## Si3N4 on Si(001), N atom (bonded to 2 Si at 1.63 to 1.65 Å with an angle of 133°; 2.9 Å from the defect's centre; 0.3 Å into the amorphous Si3N4 from the interface) at interstitial H (charge +1; 2.2 Å into the Si from the interface) in a stack
HSE06 hybrid DFT results
remark: one small model of the interface
q_N (IAO, ground state): -1.10 e